compound; space group; functional; calculated smallest direct band-gap energy E_g,dir [eV]; theoretical density [g/cc]; E_compound − E_competing phases [meV atom⁻¹]
O5Sn2Zn; Cmcm; DFT-HSE06; 3.04; 6.10; 72